LC-ωPBE-D3(BJ)/SMD//B3LYP-D4 gives the Si-O bond-breaking step in wet etching of SiO2 (modeled by the Si(OH)3-OSi(OH)3 cluster) by liquid water (associative mechanism, in pure water, 4 extra water molecules treated explicitly) (remark: this method missed its lab check; the change with temperature is unreliable) a log10 of the pseudo-first-order Eyring rate constant per bond in s⁻¹ at 80 °C in pure water of -0.7 and a log10 of the pseudo-first-order Eyring rate constant per bond in s⁻¹ at 160 °C in pure water of -0.4.
PBE0-D3(BJ)/SMD//B3LYP-D4 gives the attack of HF2⁻ in water that cleaves the In–N bond of [In(OH)3–NH2]⁻ (an anionic cluster modeling InN in an alkaline environment) (3 additional explicit waters, etchant concentration 1 mol/L, via initial coordination of the entering group to the metal) (remark: this method missed its lab check; the change with temperature is unreliable; continuum solvation is poor at so high a charge; the metal has fewer neighbors than in many solids, so may react far more easily than its film; the metal may hold too few waters; ωB97M-V's barriers on metals are below measured ones) a decadic logarithm of the Eyring–Polanyi rate per bond in s⁻¹ at 80 °C with etchant at 1 mol dm⁻³ of 8.7.
DLPNO-CCSD(T)/CBS//B3LYP-D4 plus ωB97M-V/SMD solvation predicts that the aqueous cleavage of the Si-C bond of Si(OH)3-CH2OH (a cluster model of a low-k film, as made or after a plasma) by F⁻ (3 added explicit waters, c(etchant) = 1 mol/L, along the associative path) (remark: this method missed its lab check; the change with temperature is unreliable) has a decadic logarithm of the Eyring–Polanyi rate per bond in s⁻¹ at 80 °C with etchant at 1 mol dm⁻³ of -9.6.
r2SCAN-D4/SMD//B3LYP-D4 predicts that the Si-N cleavage reaction in silicon nitride wet etching by aqueous H2PO4⁻ (model cluster Si(NH2)3-N(SiH3)2) (3 added explicit waters, c(etchant) = 1 mol/L, along the associative path) (remark: this method missed its lab check; the change with temperature is unreliable; probably overstates the barrier, as another protonated group would leave first; ωB97M-V's Si-N barriers are far below those from measured etch rates) has a decadic logarithm of the Eyring–Polanyi rate per bond in s⁻¹ at 80 °C with etchant at 1 mol dm⁻³ of 5.2 and a decadic logarithm of the Eyring–Polanyi rate per bond in s⁻¹ at 160 °C with etchant at 1 mol dm⁻³ of 5.0.
LC-ωPBE-D3(BJ)/SMD//B3LYP-D4 gives breaking of the Ga–O bond in the Ga2O3 model compound Ga(OH)2(H2O)-OGa(OH)2(H2O) by the HO2⁻ ion (its O–O bond remaining unbroken) under aqueous conditions (3 additional explicit waters, etchant concentration 1 mol/L, via initial coordination of the entering group to the metal) (remark: this method missed its lab check; the change with temperature is unreliable; the metal has fewer neighbors than in many solids, so may react far more easily than its film; the metal may hold too few waters; ωB97M-V's barriers on metals are below measured ones; forms with a further bridge, which can be much lower, were left out) a decadic logarithm of the Eyring–Polanyi rate per bond in s⁻¹ at 80 °C with etchant at 1 mol dm⁻³ of 5.9.
ωB97M-V/C-PCM//B3LYP-D4 predicts that the reaction of water with GeH(GeH3)(OH)-H (a cluster model for germanium) that breaks the Ge-H bond in aqueous solution (neat H₂O, direct path not via an adduct, 3 added explicit H₂O) (remark: this method missed its lab check; the change with temperature is unreliable; ωB97M-V's barriers for Ge and SiGe are far above those from measured etch rates) has a log10 of the pseudo-first-order Eyring rate constant per bond in s⁻¹ at 80 °C in pure water of -14.2 and a log10 of the pseudo-first-order Eyring rate constant per bond in s⁻¹ at 160 °C in pure water of -10.8.
LC-ωPBE-D3(BJ)/SMD//B3LYP-D4 gives the Si-N bond-breaking step in wet etching of SiCN (modeled by the Si(OH)3-NHSi(CH3)3 cluster) by liquid water (associative mechanism, in pure water, 3 extra water molecules treated explicitly) (remark: this method missed its lab check; the change with temperature is unreliable; ωB97M-V's Si-N barriers are far below those from measured etch rates) a log10 of the pseudo-first-order Eyring rate constant per bond in s⁻¹ at 80 °C in pure water of -0.8 and a log10 of the pseudo-first-order Eyring rate constant per bond in s⁻¹ at 160 °C in pure water of -0.1.
LC-ωPBE-D3(BJ)/SMD//B3LYP-D4 predicts that the Ga-P bond-breaking step in wet etching of GaP (modeled by the Ga(OH)2(H2O)-PH2 cluster) by liquid water (microsolvated by 2 additional waters, hydrolysis in pure water) (remark: this method missed its lab check; the change with temperature is unreliable; the metal has fewer neighbors than in many solids, so may react far more easily than its film; the metal may hold too few waters; ωB97M-V's barriers on metals are below measured ones) has a log10 of the pseudo-first-order Eyring rate constant per bond in s⁻¹ at 80 °C in pure water of 3.2 and a log10 of the pseudo-first-order Eyring rate constant per bond in s⁻¹ at 160 °C in pure water of 3.2.